Simulation summary

| Crystal | Symmetry | System | Functional | Remark | Result |
|---|---|---|---|---|---|
| Mg-decorated Σ19 (331)[11̄0] symmetric tilt GB in face-centred cubic Al | - | 1.15 solute atoms per nm² | DFT-PBEsol | the same calculation in r2SCAN missed its lab check | segregation energy from its most stable site in bulk Al (negative if bound) (most stable site) -0.22 eV |
| a single Pb adatom on bare TaC(100) | - | - | RPBE | the same calculation in r2SCAN+rVV10 missed its lab check on metal adatoms | adsorption energy from the free atom (negative if bound) -2.434 eV |
| 2H-MoSe2 | P63/mmc | interstitial Ag, with the pure elements as reservoirs | hybrid DFT (HSE06) | a lower state may be missing; not checked against measurements | formation energy with Fermi level in mid gap 1.89 eV; most stable charge with Fermi level in mid gap 1 e; formation energy with Fermi level at valence band top (charge +1) 1.19 eV; formation energy with Fermi level at valence band top (charge 0) 2.41 eV |
| ordered In₀.₂₅Al₀.₇₅P | P4̄3m | silicon at the phosphorus position (SiP), an ordered alloy | r2SCAN with HSE06 band edges | this method missed its lab check | highest stable charge 1 e; lowest stable charge -1 e |
| initially unpassivated niobium (110) surface with hydrogen adsorbed to an areal density of 6.5 atoms/nm² | - | 0.92 nm² cell | RPBE//r2SCAN+rVV10 | r2SCAN+rVV10 missed its lab check on level shifts | work function 4.27 eV; change in work function from the unmodified surface -0.12 eV |
| amorphous In-Ga-Zn oxide (In:Ga:Zn = 2:1:2) | - | Zn atom (bonded to 5 O; 3.01 Å from the defect) at an O vacancy with one H 2.9 Å away (charge -1; as H on metal; the missing O was bonded to 2 Ga and 1 Zn; the metals nearest to the vacant site are In at 2.1 Å, In at 2.1 Å, Zn at 2.2 Å, Zn at 3.3 Å and Ga at 3.4 Å) | DFT (r2SCAN) | not checked against measurements; a learned potential made the glass; it may ionize in a larger cell; metals trap two of the electrons, and in HSE06 such forms are almost never as stable as charge +1; includes a lasting rearrangement of the glass; without the cell's charged background, about 0.2 eV higher per unit of positive charge; with the core hole its sign may differ | initial-state Zn 1s binding-energy shift (relative to its element's mean in the defect-free film) -0.26 eV; initial-state Zn 1s binding-energy shift (relative to the same atom without the defect) -0.06 eV |
| amorphous mixed oxide of indium, gallium and zinc in the atomic proportions 2:1:3 | - | Ga atom (neighbours O at 1.79, 1.84, 1.88 and 1.88 Å; nearest metal Zn at 2.87 Å), defect-free, quenched sample 4 | LAK ΔSCF on r2SCAN geometries | not checked against measurements; a learned potential made the glass | core-level Ga 2p binding-energy shift (relative to its element's mean in the defect-free film) -0.01 eV |
| monoclinic ZrO2 | P21/c | Au on Zr's site, charge 0, spin 1/2, about C1 symmetry, nucleus: Zr with 7 O at 2.08 to 2.18 Å, 2.08 Å from the atom with the most spin | r2SCAN on HSE06 geometries | this charge is never the stable one | quadrupole coupling eQVzz/h of ⁹¹Zr -40.7 MHz; net spin on the atom (in its Voronoi cell) -0.019 electrons |
| α-cristobalite SiO2(101) with 4.9 single silanols per nm² | - | gain peak (mostly the antisymmetric Si-O stretch of O bonded to two Si) in the infrared difference spectrum (after less before, reacting groups only, field normal to the surface, 20 cm-1 line width) of the step O-H* + SiMe3(NC4H8) → O-SiMe2(NC4H8)* + CH4, 1.6 nm² cell | r2SCAN+rVV10 | not checked against measurements; the product may have lower forms | infrared intensity gained (per cell, as that of one line of the same height) 280 km/mol |
| ordered Hf₀.₅Zr₀.₅O₂ | Pc | chromium at the hafnium position (CrHf), polar orthorhombic phase, Hf and Zr in alternate (001) planes, charge -1, spin 3/2, about C1 symmetry, nucleus: O with 1 Cr at 2.00 Å, 1 Hf at 2.03 Å and 1 Zr at 2.15 Å, 2.0 Å from the atom with the most spin | DD-PBE0 on HSE06 geometries | the sign means little, as η is near 1 | quadrupole coupling eQVzz/h of ¹⁷O 2.41 MHz |
| amorphous mixed oxide of indium, gallium and zinc in the atomic proportions 3:2:1 | - | Ga atom (with a share of the trapped electrons; neighbours O at 1.88, 1.91 and 1.93 Å; nearest metal In at 2.96 Å; 1.59 Å from the defect) at an O vacancy (charge 0; the missing O was bonded to 3 In and 1 Ga; nearest metals Ga at 1.6 Å, In at 2.0 Å, In at 2.6 Å, In at 2.6 Å and In at 3.6 Å) | LAK on r2SCAN geometries | such values missed their lab check; a learned potential made the glass; the sign means little, as η is near 1 | quadrupole coupling C_Q of ⁷¹Ga -17.5 MHz; field-gradient asymmetry η 0.94 |
| the reaction H2O2* → 2 OH* on Mo(110) precovered with 2.3 (EtCp) per nm² | - | 1.75 nm² cell | harmonic transition-state theory on RPBE//rev-vdW-DF2 | any barrier to entering the layer is left out; no saddle, as the path falls straight to the products | log10 of the reaction probability per collision from the gas (300 °C, if the layer doesn't block it) -7.1 |